DFT results

Task: estimate the TPSS result for ordered Mg0.25Cd0.5Zn0.25S (Cm, #8) (on the lattice of MgCd2ZnSe4).
Answer: hole conductivity effective mass (directional harmonic mean) 0.432 mₑ

Q: What does DFT (PBEsol) give for D022 NbAl3 (+1.2% uniaxial strain along [001])?
A: The volume is 15.8 A^3/atom.